Computed values

Compound, Symmetry, System, experimental value, Functional, Shear modulus μ [GPa], Young's modulus [GPa]
CaNi4Si2, I4/mcm, -, -, r2SCAN meta-GGA, 43.8, 120
BaAu2P4, No. 70, -, -, r2SCAN meta-GGA, 16, 43
MgSn2, Immm, -, -, DFT (PBE), 11, 30
Rb2CuSb, No. 63, -, -, r2SCAN+rVV10, 7, 19
RbNaTe3, No. 36, -, -, r2SCAN+rVV10, 7, 18
HfTiMo, No. 74, -, -, DFT (PBE), 38, 104
Ce3B2N4, No. 71, -, -, DFT (PBE), 95.8, 237
BaMg2Ag, Cmcm, -, -, DFT (PBE), 15, 37
Na2MgCl4, Pbam, -, -, DFT (PBE), 12, 31
Gd2RhPt, No. 225, -, -, r2SCAN meta-GGA, 32.7, 90
BaB2O3F2, No. 150, -, -, r2SCAN meta-GGA, 65, 159
alpha-boron, -, -, "B (β, R-3m): Young's modulus 440 GPa; B (β-rhombohedral (R-105), R-3m): shear modulus 203 GPa (sound velocity)", DFT (PBE), 200, 457
PtSi2As2, No. 14, -, -, r2SCAN+rVV10, 48.4, 129
CsRbLiI3, No. 63, -, -, r2SCAN meta-GGA, 6, 16
Pb2Mg5Se7, No. 12, -, -, r2SCAN+rVV10, 36, 91
ScReZn, R3m, -, -, r2SCAN meta-GGA, 53, 141
MgTa2S4, No. 58, -, -, r2SCAN meta-GGA, 64, 158
MgAuGa, P-62m, -, -, DFT (PBE), 28, 75
Pt2CuGa4, No. 123, -, -, r2SCAN meta-GGA, 21.4, 60.9
Sr2CdN2, I4/mmm, no spin, -, r2SCAN meta-GGA, 38, 96
YCo2B2C, No. 139, -, -, r2SCAN meta-GGA, 86, 225
α-germanium selenide, -, -, -, r2SCAN+rVV10, 20, 49
Mg2Mo3O8, P63mc, -, -, r2SCAN+U, 84.5, 219
Re3IrN, No. 186, -, -, r2SCAN meta-GGA, 209, 535